{"compound": "HfV2MoO10", "space_group": "Pmn2_1, no. 31", "system": "Sn replacing vanadium (Sn_V) (site 2 of 2), 1 in every 4 substituted", "method": "PBEsol+U", "total spin magnetic moment of the cell [Bohr magnetons]": 1, "maximum spin magnetic moment on a single atom [Bohr magnetons]": 0.550}
{"compound": "TiGeO4", "space_group": "P2_12_12, no. 18", "system": "neutral vacancy on the O sublattice (V_O) (next to 1 Ge and 2 Ti), 24-atom supercell", "method": "HSE", "mean radial displacement of the defect's first coordination shell (positive outward) [Å]": -0.069, "largest displacement magnitude among host-lattice atoms [Å]": 0.641}
{"compound": "MgNi9Ge2", "space_group": "P4/mmm", "method": "r²SCAN", "N(E) within ~0.4 eV of E_F [states/eV per atom]": 0.628, "spin polarization near E_F [%]": -42.11, "maximum spin magnetic moment on a single atom [Bohr magnetons]": 0.499}
{"compound": "InAuNiSn", "space_group": "P3m1, no. 156", "method": "optPBE-vdW", "N(E) within ~0.4 eV of E_F [states/eV per atom]": 0.463}
{"compound": "Li2CrF6", "space_group": "P4_2/mnm, no. 136", "system": "Pd replacing Li (Pd_Li), 1 in every 8 substituted", "method": "LDA+U", "total spin magnetic moment of the cell [Bohr magnetons]": 11, "maximum spin magnetic moment on a single atom [Bohr magnetons]": 2.486}
{"compound": "BiSbAs2", "space_group": "Pm", "system": "Ge substituting for As (next to 2 Bi and 4 Sb), 1 in 16", "method": "r2SCAN+SOC", "N(E) within ~0.4 eV of E_F [states/eV per atom]": 0.174}
{"compound": "Nb2Rh", "space_group": "I4/mcm, no. 140", "method": "HSE", "N(E) within ~0.2 eV of E_F [states/eV per atom]": 0.644}
{"compound": "CsNdS2", "space_group": "R-3m, no. 166", "system": "(11-20) face, 4.2 Å thick layer", "method": "r2SCAN+SOC", "remark": "doubtful: it includes the strain energy of another functional's geometry", "specific surface energy [J/m2]": 0.46}
{"compound": "VPd2Cu", "space_group": "P4/mmm, no. 123", "system": "(110) face, 5.8 Å thick layer", "method": "LDA", "remark": "doubtful: it includes the strain energy of another functional's geometry", "specific surface energy [J/m2]": 2.46}
{"compound": "PdPtNi2Ge2", "space_group": "P4mm, no. 99", "system": "Si replacing Ge (Si_Ge) (next to 4 Ni, 1 Pd and 4 Pt), 1 in every 8 substituted", "method": "r²SCAN", "ΔE_sub [eV]": -0.79}
{"compound": "rhombohedral Bi2Se3", "system": "I replacing Se (I_Se) (3-fold site), 1 in every 21 substituted", "method": "r2SCAN+D4", "remark": "doubtful: it includes the strain energy of another functional's geometry", "ΔE_sub [eV]": 0.24}
{"compound": "Hf2Pt9Pd", "space_group": "P4/mmm, no. 123", "method": "r2SCAN-L", "remark": "doubtful", "N(E) within ~0.4 eV of E_F [states/eV per atom]": 0.813}
{"compound": "ScTiIr", "space_group": "P-62m", "system": "(10-10) surface, 9.4 Å film", "method": "vdW-DF3-opt1", "calculated band gap [eV]": 0.00}
{"compound": "YHSe2", "space_group": "P2_1/m, no. 11", "method": "rVV10", "formation enthalpy [eV per atom]": -1.15}
{"compound": "GaPSe4", "space_group": "P-42c, no. 112", "system": "Te replacing Se (Te_Se), 1 in every 32 substituted", "method": "PET-OMat-S+D3(BJ) (machine-learned potential)", "ΔE_sub [eV]": 0.43}
{"compound": "Mn3CoSi", "space_group": "P2_13, no. 198", "method": "LDA", "net magnetization [μB per atom]": 0.64}
{"compound": "Gd3Ag3SiGe2", "space_group": "P-6", "method": "SevenNet-0 (machine-learned potential)", "incompressibility [GPa]": 82}
{"compound": "VW", "space_group": "Pm-3m", "system": "Zr substituting for V, 1 in 16", "method": "GGA-PBEsol", "N(E) within ~0.4 eV of E_F [states/eV per atom]": 0.895}
{"compound": "PbO", "space_group": "P63mc", "system": "sheet, 1 layer", "method": "rVV10", "formation enthalpy [eV per atom]": -1.10}
{"compound": "BaAgZn2", "space_group": "R3m, no. 160", "system": "neutral Zn-on-Ag antisite (Zn_Ag), 32-atom supercell", "method": "r2SCAN+SOC", "N(E) within ~0.4 eV of E_F [states/eV per atom]": 0.553}
{"compound": "Zr2PtNi2", "space_group": "P4/mbm", "system": "Au substituting for Pt, 1 in 6", "method": "GGA-PBEsol", "N(E) within ~0.4 eV of E_F [states/eV per atom]": 0.681}
{"compound": "3R beta-CuCNS", "space_group": "R3m, no. 160", "system": "Se replacing S (Se_S), 1 in every 8 substituted", "method": "LDA", "remark": "doubtful: it includes the strain energy of another functional's geometry", "ΔE_sub [eV]": 0.90}
{"compound": "YPd2Au8", "system": "(100) thin film, ca. 7 Å thick, in the ordered crystal's own setting", "method": "GGA-PBEsol", "remark": "doubtful", "N(E) within ~0.2 eV of E_F [states/eV per atom]": 0.434}
{"compound": "LaY4GaSe4", "space_group": "Cm", "method": "GGA-PBEsol", "formation enthalpy [eV per atom]": -1.67}
{"compound": "BiSF", "space_group": "Pnma", "system": "sheet, 2 layers", "method": "rVV10", "energy of cleavage [J/m2]": 0.81}
{"compound": "IrIn2O6", "space_group": "Pnnm, no. 58", "system": "(001) face, 17.4 Å thick layer", "method": "HSE", "vacuum work function [eV]": 5.20}
{"compound": "PdZn3", "space_group": "I4/mmm", "system": "(100) surface, 7.5 Å film", "method": "r²SCAN", "vacuum work function [eV]": 4.33}
{"compound": "W2Mo4C5Si", "space_group": "P3m1, no. 156", "system": "neutral W-on-Mo antisite (W_Mo) (site 4 of 4), 48-atom supercell", "method": "HSE", "N(E) within ~0.4 eV of E_F [states/eV per atom]": 0.243}
{"compound": "In4Al4P3As5", "space_group": "Cm, no. 8", "system": "Mg replacing In (Mg_In) (site 2 of 4), 1 in every 8 substituted", "method": "HSE", "calculated energy of the lowest unoccupied state relative to the highest occupied state [eV]": 0.000}
{"compound": "GeSi6C", "space_group": "Amm2, no. 38", "method": "HSE12", "N(E) within ~0.4 eV of E_F [states/eV per atom]": 0.035}
{"compound": "Ga3N2P", "space_group": "R3, no. 146", "method": "r²SCAN", "lattice parameter a [Å]": 5.909, "lattice parameter c [Å]": 16.79}
{"compound": "BaBS3", "space_group": "P1, no. 1", "method": "HSE", "calculated largest gap near E_F [eV]": 2.728, "calculated energy of the lowest unoccupied state relative to the highest occupied state [eV]": 2.728}